1. Ta₄B₃Sn (space group #194), neutral point defect V_Ta (6-fold site), calculated in a cell of 48 atoms: TM density of states within about 0.4 eV of the Fermi level 0.295 states/eV per atom
2. SnGe₅ (space group #20), point defect N_Ge (site 2 of 4), site fraction 1/20: PBEsol (remark: doubtful: it relaxed to a cell whose proportions differ from the given one's by over 8%) density of states within about 0.4 eV of the Fermi level 0.148 states/eV per atom
3. infinite-layer LaNiO₂, point defect Ga_Ni, site fraction 1/8: HSE06 density of states within about 0.4 eV of the Fermi level 0.048 states/eV per atom, spin polarisation near the Fermi level -29.21 %, net spin moment of the cell 1.27 μB, largest spin moment on one atom 1.294 μB
4. RuAgBi2O6 (space group R3): PBEsol (remark: doubtful: the moment doesn't fit the electron count, so bands are partly filled on this k-mesh) density of states within about 0.4 eV of the Fermi level 0.495 states/eV per atom, spin polarisation near the Fermi level -3.44 %, largest spin moment on one atom 0.317 μB
5. LiScRu₂O₆ (space group #26): PBEsol density of states within about 0.4 eV of the Fermi level 0.664 states/eV per atom
6. CuInTe₂ (space group #160): HSE06 density of states within about 0.4 eV of the Fermi level 0.049 states/eV per atom
7. Ti₂Pt₂Cu₂InAl (space group #115), neutral point defect V_Cu, calculated in a cell of 32 atoms: HSE06 density of states within about 0.4 eV of the Fermi level 0.330 states/eV per atom
8. CrMnIrSi (space group F-43m), Ni substituting for Si, 1 in 8: r2SCAN density of states within about 0.4 eV of the Fermi level 0.355 states/eV per atom, spin polarisation near the Fermi level 77.69 %, net spin moment of the cell 60 μB, largest spin moment on one atom 3.892 μB
9. Ta₇NbC₈ (space group #10): SG4 density of states within about 0.4 eV of the Fermi level 0.317 states/eV per atom
10. Co₂NiPtB₄ (space group #8): PBEsol density of states within about 0.4 eV of the Fermi level 0.436 states/eV per atom, shear modulus (Hill average) 109.0 GPa, Young's modulus (Hill average) 292.1 GPa, highest zone-centre vibration of the computed cell 790.1 cm⁻¹, Poisson's ratio (Hill average) 0.339, longitudinal speed of sound in a polycrystal 6.629 km/s
11. Ta₇Mo (space group #2), point defect Hf_Ta (next to 4 Mo and 4 Ta), site fraction 1/28: HSE06 density of states within about 0.4 eV of the Fermi level 0.919 states/eV per atom
12. Pd₃Au₇ (space group #12): HSE06 density of states within about 0.4 eV of the Fermi level 0.255 states/eV per atom